First-principles data

formula	symmetry	theory	mean atomic volume [A^3/atom]
Ti₄C₃N	P4/mmm	GGA-PBEsol	10